{"compound": "Mo3Al", "space_group": "Pm-3n", "system": "P at an interstitial site, most stable site, P next to 3 Mo and 2 Al, host Mo displaced off the lattice sites, P taken from PH3 with release of H2", "method": "r2SCAN+rVV10 on rescaled r2SCAN geometries", "remark": "not checked against measurements", "dissolution energy neglecting zero-point vibrations [eV]": 4.23, "energy of dissolution (r2SCAN ZPVE included) [eV]": 4.06}
{"compound": "TaN", "space_group": "P-6m2", "system": "one Cl atom captured by the N monovacancy, Cl next to 6 Ta and 8 N, including the vacancy's formation, Cl taken from Cl2 gas, removed N referred to the pure element", "method": "r2SCAN+rVV10 on rescaled r2SCAN geometries", "remark": "not checked against measurements", "dissolution energy neglecting zero-point vibrations [eV]": 5.67, "energy of dissolution (r2SCAN ZPVE included) [eV]": 5.73}